titanium diboride (P6/mmm), Ag solute, rich limits set by the pure elements or spontaneous vacancies, ignoring other compounds | r2SCAN (remark: this method missed its lab check; may not be converged with the cell's size; this route is in doubt) | equilibrium activation energy for diffusion by the Ti vacancy mechanism, relative to its most stable site (Ti-rich limit) 11.44 eV | equilibrium activation energy for diffusion by the Ti vacancy mechanism, relative to its most stable site (B-rich limit) 6.90 eV